First-principles data

In2AsBi (space group P4mm), sheet, 1 layer
functional: r2SCAN
density of states within about 0.2 eV of the Fermi level: 0.236 states/eV per atom

(10-11) trigonal MgAl2 surface (space group P-3m1), 5.1 Å thick
functional: BLYP
density of states within about 0.2 eV of the Fermi level: 0.390 states/eV per atom

monoclinic ZrSnSe4 (space group C2/m), 2D form, 2-layer
functional: LDA (VWN)
density of states within about 0.2 eV of the Fermi level: 0.248 states/eV per atom

TaNbC (space group P3m1), (11-20) surface, 7.8 Å film
functional: PBE
density of states within about 0.2 eV of the Fermi level: 0.634 states/eV per atom

monoclinic VSnS2Se2 (space group C2/m), 2D form, number of layers: 1
functional: vdW-DF2
density of states within about 0.2 eV of the Fermi level: 0.511 states/eV per atom
spin polarisation near the Fermi level: 63.68 %
largest spin moment on one atom: 1.076 μB

trigonal SnSeTe (space group P3m1)
functional: PBEsol+D3(BJ)
density of states within about 0.2 eV of the Fermi level: 0.511 states/eV per atom
mean Fermi velocity: 7.314 10⁵ m/s

Th2SiGe (space group Pmc21)
functional: r2SCAN+rVV10
density of states within about 0.2 eV of the Fermi level: 0.472 states/eV per atom

(001) orthorhombic Ti2NbCN2 surface (space group Immm), 18.3 Å thick
functional: PBEsol
density of states within about 0.2 eV of the Fermi level: 0.418 states/eV per atom

InTe (space group Fm-3m), (001) surface, 15.7 Å film
functional: PBE
density of states within about 0.2 eV of the Fermi level: 0.482 states/eV per atom

cuprostibite (Cu2Sb)
functional: PBE+D3(BJ)
density of states within about 0.2 eV of the Fermi level: 0.308 states/eV per atom

(110) orthorhombic ZrTaSi4 surface (space group F222), 4.3 Å thick
functional: PBE
density of states within about 0.2 eV of the Fermi level: 0.642 states/eV per atom

(001) ε-FeSi-type NiSi surface, 11.2 Å thick
functional: r2SCAN
density of states within about 0.2 eV of the Fermi level: 0.316 states/eV per atom

orthorhombic TiGeSi (space group F222)
functional: optB86b-vdW
density of states within about 0.2 eV of the Fermi level: 0.365 states/eV per atom

(10-10) hexagonal Pt2Si surface (space group P-62m), 5.6 Å thick
functional: r2SCAN+rVV10
density of states within about 0.2 eV of the Fermi level: 0.360 states/eV per atom

(11-20) hexagonal AgCd surface (space group P-6m2), 9.0 Å thick
functional: PBEsol
remark: doubtful
density of states within about 0.2 eV of the Fermi level: 0.336 states/eV per atom

hexagonal NbS2 (space group P6_3/mmc), 2D form, 3-layer
functional: LDA
density of states within about 0.2 eV of the Fermi level: 0.835 states/eV per atom